P42/nmc polymorph of HfO₂ with an overall cation-site Y occupancy of 12.5%, a compensating O-site vacancy fraction of 3.12% and the dopants ordered to fill contiguous cation planes one at a time, perpendicular to the polar polymorph's c axis, unstrained Hf₂₈Y₄O₆₂ supercell / DFT (PBEsol) (remark: not checked against measurements; the tetragonal cell is distorted, and is tetragonal only on average) / direction-averaged optical permittivity 5.00
Si₀.₅Ge₀.₅(100)-(2×1) slab with one Cl adsorbed on each atom of the surface dimers, reaction Cl* + SiH4 → H* + SiH3Cl, 1.22 nm² supercell / r²SCAN+rVV10 (remark: one random arrangement of the alloy) / dTS(Si–Cl) of the bond formed in the reaction 2.60 Å / dTS(H–Ge) of the bond formed in the reaction 1.69 Å / dTS(Si–H) of the bond cleaved in the reaction 1.65 Å / dTS(Cl–Ge) of the bond cleaved in the reaction 2.89 Å / lower bound on the imaginary frequency of the transition state 172 cm⁻¹ / ZPE correction to the transition-state energy, relative to the separated reactants 0.02 eV
t-phase Hf₀.₅Zr₀.₅O₂ (space group P42/nmc) with 6.25 cation% Ti, fully relaxed, single Hf₁₅Zr₁₅Ti₂O₆₄ SQS / r²SCAN+rVV10 / cell volume normalized per cation site 33.24 Å^3
Al-doped m-HfO₂ (P21/c), 12.5 cat% Al, with 3.12% compensating O vacancies, fully relaxed, single Hf₂₈Al₄O₆₂ SQS / HSE06 hybrid DFT (remark: not checked against measurements) / computed band gap (counting any defect levels) 5.5 eV
gas-phase dissociative ionization e⁻ + GeH(vinyl) → GeH⁺ + C2H3 + 2 e⁻ / ωB97M-V//ωB97X-D3(BJ) (remark: not checked against measurements) / minimum energy thermochemically required for the reaction at 0 K 10.83 eV
gaseous PdCp(OH)⁻, doublet, anion of: (cyclopentadienyl)(hydroxo)palladium / ωB97X-D3(BJ) / minimum center–ligand bond length r(Pd–C) 2.206 Å / longest Pd–C distance from the central atom to a ligand 3.010 Å / palladium–oxygen distance 2.017 Å / Cp(centroid)–Pd–O 158 °
gas-phase dissociative ionization e⁻ + Ru(allyl)(CO) → Ru(CO)⁺ + allyl + 2 e⁻ / PBE0-D3(BJ)//ωB97X-D3(BJ) (remark: not checked against measurements) / minimum energy thermochemically required for the reaction at 0 K 10.40 eV
β-Si3N4 (P63/m), Zr on Si's site, neutral, 1e20 defects/cm³, 300 K, relaxation-time approximation / HSE06 (partly with r²SCAN force constants) + T-matrix and Boltzmann transport (remark: the same calculation in r2SCAN missed its lab check; may not be converged in the phonon mesh; this method makes the pure crystal's conductivity far too high) / phonon frequency f_50 at 50% of the accumulated κph 2.7 THz / phonon mean-free-path threshold below which 50% of heat conduction occurs 230 nm
InAs, boron-on-arsenic substitution / HSE06 hybrid DFT (remark: a further charge may be stable; this method missed its lab check) / most positive stable charge state 0.00 e
otherwise hydrogen-covered (0001̄) face of 4H-SiC, reaction H(g) + SiH3* → SiH2* + H2(g) (abstraction by a radical) at a surface C atom, hydrogen attached to an adjacent carbon atom, in-plane cell area 0.98 nm² / HSE06-D3(BJ)//r²SCAN+rVV10 (remark: r2SCAN+rVV10 missed its lab check on barriers; the saddle may be that of another motion) / Ea (from the adsorbed state) 0.02 eV / saddle-point energy relative to the reactant asymptote -0.03 eV / reverse activation barrier Ea,r with respect to the adsorbed products 0.65 eV / overall barrier height including desorption, max(Ej − Ei) over all states i and later states j 0.08 eV
tetragonal Al₃Nb (I4/mmm), chemical (antisite) disorder, D0_22 phase, LRO parameter η = 0.75, 1 = fully ordered, 0 = fully disordered / LDA on PBEsol geometries / electronic density of states at the Fermi energy, N(EF) 0.38 states/(eV atom) / total energy per atom referenced to the perfect lattice 0.166 eV atom⁻¹
the reaction AlH(N(CH3)3)* → AlH* + N(CH3)3* on Al/Sc-terminated Al3Sc(111) / optB88-vdW//rev-vdW-DF2 (remark: this method puts whole depositions too far uphill) / reaction energy for separately adsorbed reactants and products -0.02 eV